DFT results

Ni₂Rh₂O₅ in C2/m was studied in r²SCAN+U, where its maximum local magnetic moment equals 1.69 Bohr magnetons, its magnetization equals 0.00 T and its energy change from FM to the most stable non-FM ordering equals -35 meV per magnetic atom.
Within HSE06+D3, Mn₃Te₂Cl₄ in Pnnm is found to have a maximum local magnetic moment of 4.48 Bohr magnetons, a magnetization of 0.00 T and an energy change from FM to the most stable non-FM ordering of -41 meV per magnetic atom.
Ca₅CdNiSe₇ in R3m was studied in r²SCAN, where its maximum local magnetic moment equals 1.43 Bohr magnetons, its magnetization equals 0.00 T and its energy change from FM to the most stable non-FM ordering equals -12 meV per magnetic atom.
Within r²SCAN+rVV10, BiMoO3 in P1 (remark: the magnetic order is undecided) is found to have a maximum local magnetic moment of 0.26 Bohr magnetons, a magnetization of 0.02 T, an absolute DOS spin polarization at E_F of 12 % and an energy change from FM to the most stable non-FM ordering of -4 meV per magnetic atom.
Ni₄Pd₁₃Sn₃ in Pmm2 was studied in r²SCAN (remark: the magnetic order is undecided), where its maximum local magnetic moment equals 0.90 Bohr magnetons, its magnetization equals 0.15 T, its absolute DOS spin polarization at E_F equals 38 % and its energy change from FM to the most stable non-FM ordering equals 1 meV per magnetic atom.
BaIn₂RuO₆ in P6₃/mmc was studied in r²SCAN (remark: the magnetic order is undecided), where its maximum local magnetic moment equals 0.96 Bohr magnetons and its magnetization equals 0.00 T.
Within r²SCAN, BaSiBi₂ in P1̄ (remark: the magnetic order is undecided) is found to have a maximum local magnetic moment of 0.09 Bohr magnetons, a magnetization of 0.00 T and an absolute DOS spin polarization at E_F of 9 %.
TiNb2O6 in P321 was studied in r²SCAN, where its maximum local magnetic moment equals 0.57 Bohr magnetons, its magnetization equals 0.23 T and its absolute DOS spin polarization at E_F equals 98 %.
Within r²SCAN+rVV10, Mn₃InGaAs₄ in Pm (remark: the magnetic order is undecided) is found to have a maximum local magnetic moment of 3.85 Bohr magnetons, a magnetization of 0.73 T, an absolute DOS spin polarization at E_F of 9 % and an energy change from FM to the most stable non-FM ordering of 0.0 meV per magnetic atom.
V₉InSn₂ in P4/mmm was studied in r²SCAN, where its maximum local magnetic moment equals 1.50 Bohr magnetons, its magnetization equals 0.00 T and its absolute DOS spin polarization at E_F equals 0.00 %.
Sc₅Co₄Pd₆Al₄Sb in I4̄ was studied in r²SCAN, where its maximum local magnetic moment equals 1.59 Bohr magnetons, its magnetization equals 0.00 T, its absolute DOS spin polarization at E_F equals 0.00 % and its energy change from FM to the most stable non-FM ordering equals -14 meV per magnetic atom.
Within HSE06+D3, MnAuNbS4 in I222 is found to have a maximum local magnetic moment of 4.25 Bohr magnetons, a magnetization of 0.00 T and an energy change from FM to the most stable non-FM ordering of -11 meV per magnetic atom.
Within r²SCAN, Ca2RuO5 in Pna21 is found to have a maximum local magnetic moment of 0.91 Bohr magnetons, a magnetization of 0.00 T and an energy change from FM to the most stable non-FM ordering of -8 meV per magnetic atom.
Within r²SCAN, SrNb in Pbcm (remark: the magnetic order is undecided) is found to have a maximum local magnetic moment of 0.07 Bohr magnetons and a magnetization of 0.01 T.
Within r²SCAN, SrTaSO₇ in P1̄ is found to have a maximum local magnetic moment of 0.61 Bohr magnetons, a magnetization of 0.00 T and an energy change from FM to the most stable non-FM ordering of -2 meV per magnetic atom.
Within r²SCAN, La₂CuSiN₄ in P1 is found to have a maximum local magnetic moment of 0.15 Bohr magnetons, a magnetization of 0.00 T, an absolute DOS spin polarization at E_F of 25 % and an energy change from FM to the most stable non-FM ordering of -46 meV per magnetic atom.
Within r²SCAN, Mn₅Al₂Si₃ in P4/mmm is found to have a maximum local magnetic moment of 3.45 Bohr magnetons, a magnetization of 0.00 T, an absolute DOS spin polarization at E_F of 0.00 % and an energy change from FM to the most stable non-FM ordering of -78 meV per magnetic atom.
Within r²SCAN, Cr₄ZnGaC₂ in P6₃/mmc is found to have a maximum local magnetic moment of 2.03 Bohr magnetons, a magnetization of 0.07 T, an absolute DOS spin polarization at E_F of 5 % and an energy change from FM to the most stable non-FM ordering of -97 meV per magnetic atom.
Y2Fe3Si4 in Ibam was studied in r²SCAN, where its maximum local magnetic moment equals 1.59 Bohr magnetons, its magnetization equals 0.05 T, its absolute DOS spin polarization at E_F equals 7 % and its energy change from FM to the most stable non-FM ordering equals -37 meV per magnetic atom.
Within r²SCAN, Co₂MnAl in P4/mmm is found to have a maximum local magnetic moment of 3.17 Bohr magnetons, a magnetization of 0.00 T, an absolute DOS spin polarization at E_F of 0.00 % and an energy change from FM to the most stable non-FM ordering of -24 meV per magnetic atom. When Co2MnAl (Fm-3m) is measured, the saturation magnetisation is 0.988 T (bulk).
CsFeSiO4 in F-43m was studied in r²SCAN, where its maximum local magnetic moment equals 3.70 Bohr magnetons, its magnetization equals 0.00 T and its energy change from FM to the most stable non-FM ordering equals -28 meV per magnetic atom.
Within r²SCAN, TaFeAl₂ in Cm is found to have a maximum local magnetic moment of 2.38 Bohr magnetons, a magnetization of 0.00 T, an absolute DOS spin polarization at E_F of 0.00 % and an energy change from FM to the most stable non-FM ordering of -24 meV per magnetic atom.
MgVMo₃N₆ in P3̄1m was studied in r²SCAN (remark: the magnetic order is undecided), where its maximum local magnetic moment equals 0.96 Bohr magnetons, its magnetization equals 0.00 T, its absolute DOS spin polarization at E_F equals 0.00 % and its energy change from FM to the most stable non-FM ordering equals -1 meV per magnetic atom.
CoC₄ in P3̄m1 was studied in r²SCAN+rVV10 (remark: the magnetic order is undecided), where its maximum local magnetic moment equals 1.97 Bohr magnetons, its magnetization equals 0.56 T, its absolute DOS spin polarization at E_F equals 41 % and its energy change from FM to the most stable non-FM ordering equals 0.0 meV per magnetic atom.
BaCo₄N₂ in P1 was studied in r²SCAN (remark: the magnetic order is undecided), where its maximum local magnetic moment equals 2.01 Bohr magnetons, its magnetization equals 0.79 T, its absolute DOS spin polarization at E_F equals 30 % and its energy change from FM to the most stable non-FM ordering equals 0.0 meV per magnetic atom.
manganese(III) fluoride (MnF₃) in Pm3̄m was studied in r²SCAN+U, where its maximum local magnetic moment equals 3.47 Bohr magnetons, its magnetization equals 0.83 T, its absolute DOS spin polarization at E_F equals 100 % and its energy change from FM to the most stable non-FM ordering equals 137 meV per magnetic atom. Experimentally, MnF3 (monoclinic, C2/c) has an ordered moment of 4 μB (for Mn, neutron diffraction).
Y₃Fe₄Ge₂Si₄ in Cmmm was studied in r²SCAN (remark: the magnetic order is undecided), where its maximum local magnetic moment equals 2.58 Bohr magnetons, its magnetization equals 0.00 T, its absolute DOS spin polarization at E_F equals 0.00 % and its energy change from FM to the most stable non-FM ordering equals -3.4 meV per magnetic atom.
Within r²SCAN+rVV10, Cr₂WSe₅ in C2/m is found to have a maximum local magnetic moment of 2.97 Bohr magnetons, a magnetization of 0.00 T, an absolute DOS spin polarization at E_F of 0.00 % and an energy change from FM to the most stable non-FM ordering of -6 meV per magnetic atom.
MnInF3 in P213 was studied in r²SCANh, where its maximum local magnetic moment equals 4.27 Bohr magnetons, its magnetization equals 0.00 T and its energy change from FM to the most stable non-FM ordering equals -15 meV per magnetic atom.
Co₃Ag₃Sb₄ in Pm was studied in r²SCAN+rVV10 (remark: the magnetic order is undecided), where its maximum local magnetic moment equals 0.82 Bohr magnetons, its magnetization equals 0.00 T and its absolute DOS spin polarization at E_F equals 1 %.
Within r²SCAN, VMoCoAgZnSi in P1 (remark: the magnetic order is undecided) is found to have a maximum local magnetic moment of 0.81 Bohr magnetons, a magnetization of 0.00 T, an absolute DOS spin polarization at E_F of 0.00 % and an energy change from FM to the most stable non-FM ordering of -1 meV per magnetic atom.
Within r²SCAN, SrTiO in Amm2 is found to have a maximum local magnetic moment of 1.05 Bohr magnetons, a magnetization of 0.01 T, an absolute DOS spin polarization at E_F of 4 % and an energy change from FM to the most stable non-FM ordering of -20 meV per magnetic atom.